## hydroxylated (101) face of α-cristobalite SiO2 with 4.9 OH nm⁻² present as single silanols, band of the Si-O stretch of O bonded to Ru and Si (mixed with the bend of CH bonded to two C and Ru; C-C stretch of CH bonded to two C and Ru; 2 modes per cell) at the reacting site before the step O-Ru(C5H5)* + H2O → O-Ru(OH)* + CpH (earlier: RuCp2 binds at O-H and loses Cp as CpH), 1.6 nm² cell
GGA-PBEsol results
average length of the bonds undergoing the stretching vibration: 1.605 Å

## Ge(100)-(2×1), with one OH and one H on each dimer, and every OH on the same side of the row, band of the C-C stretch of CH3 bonded to C (mixed with the rock of CH3 bonded to C; the 3rd highest in wavenumber of 3 such; one mode per cell) at the reacting site after the step O-H* + Hf(NEtMe)4 → O-Hf(NEtMe)3* + HNEtMe, 1.3 nm² cell
r2SCAN+rVV10 results
remark: the product may have lower forms
average length of the bonds undergoing the stretching vibration: 1.519 Å
Cartesian harmonic force constant k coupling the two atoms along their bond: 18.8 eV/Å²
assigned motion's contribution to the vibrational band: 20 %

## amorphous InGaZnO4 with 6.9 OH per nm², band of the Zn-O stretch of O bonded to Ga and Zn (mixed with the Ga-O stretch of O bonded to Ga and Zn; one mode per cell) at the reacting site after the step O-H* + O-ZnEt* → (O)2Zn* + C2H6 (earlier: ZnEt2 binds at O-H and loses Et as C2H6), 1.2 nm² cell
GGA-PBEsol results
remark: one small patch, and a learned potential made the glass; the product may have lower forms
average length of the bonds undergoing the stretching vibration: 1.797 Å

## β-Si3N4(10-10) with 4.5 NH2 and 4.5 NH per nm², band of the antisymmetric N-C stretch of CH3 bonded to N (3 modes per cell) at the reacting site after the step N-H* + Hf(NMe2)4 → N-Hf(NMe2)3* + HNMe2, 1.3 nm² cell
rev-vdW-DF2 results
remark: the product may have lower forms
average length of the bonds undergoing the stretching vibration: 1.450 Å

## AlN(10-10) fully covered with Al–NH2 and N–H groups (one adsorbate per top-layer Al or N), band of the less bonded N-H stretch of hydrogen-bonded NH2 bonded to Al (one mode per cell) at the reacting site after the step N-H* + HfCl4 → N-HfCl3* + HCl, 0.9 nm² cell
r2SCAN+rVV10 results
remark: the product may have lower forms
average length of the bonds undergoing the stretching vibration: 1.010 Å
H···N hydrogen-bond length: 2.60 Å

## amorphous HfO2 with 6.7 OH/nm², band of the symmetric Hf-O stretch of O bonded to two Hf (one mode per cell) at the reacting site after the step O-H* + O-HfCl3* → (O)2HfCl2* + HCl (earlier: HfCl4 binds at O-H and loses Cl as HCl), 1.2 nm² cell
GGA-PBEsol results
remark: one small patch, and a learned potential made the glass; the product may have lower forms
average length of the bonds undergoing the stretching vibration: 1.961 Å

## bare Ru(0001), band of the N-C stretch of CH3 bonded to N (mixed with the N-C stretch of CH2 bonded to N and Ru; one mode per cell) at the reacting site after the step NMe2* → MeN=CH2* + H* (earlier: NMe2 is adsorbed alone), 1.0 nm² cell
r2SCAN+rVV10 results
remark: the product may have lower forms
average length of the bonds undergoing the stretching vibration: 1.461 Å
Cartesian harmonic force constant k coupling the two atoms along their bond: 18.2 eV/Å²
assigned motion's contribution to the vibrational band: 64 %

## fully passivated Si(100)-2×1 with one NH2 on each dimer atom along one side of the row and one H on each along the other, band of the Si-N stretch of NH2 bonded to Si (2 modes per cell) at the reacting site after the step N-H* + SiMe3(NMe2) → N-SiMe3* + HNMe2, 1.2 nm² cell
GGA-PBEsol results
remark: the product may have lower forms
average length of the bonds undergoing the stretching vibration: 1.762 Å

## clean Ir(111), band of the antisymmetric Ru-C stretch of CH bonded to two C and Ru (the lower in wavenumber of 2 such; one mode per cell) at the reacting site after the step Ru(EtCp)2 → C14H17Ru* + H* (Ru(EtCp)2 dissociates at a C-H bond of an ethyl's CH3), 1.0 nm² cell
GGA-PBEsol results
remark: the product may have lower forms
average length of the bonds undergoing the stretching vibration: 2.164 Å

## clean Cu(100), band of the Mo-O stretch of O bonded to Cu and Mo (one mode per cell) at the reacting site after the step MoO2Cl2 → MoO2Cl* + Cl*, 1.0 nm² cell
GGA-PBEsol results
remark: the product may have lower forms
average length of the bonds undergoing the stretching vibration: 1.740 Å

## clean Rh(111), band of the C-H stretch of CH3 bonded to N (the lower in wavenumber of 2 such; 2 modes per cell) at the reacting site before the step NMe2* + H* → HNMe2 (earlier: HNMe2 dissociates at a bond to H), 1.0 nm² cell
rev-vdW-DF2 results
average length of the bonds undergoing the stretching vibration: 1.115 Å

## GaN(10-10), with one NH2 on each top Ga and one H on each top N, band of the Hf-Cl stretch of Cl bonded to Hf (one mode per cell) at the reacting site after the step N-H* + HfCl4 → N-HfCl3* + HCl, 1.0 nm² cell
rev-vdW-DF2 results
remark: the product may have lower forms
average length of the bonds undergoing the stretching vibration: 2.353 Å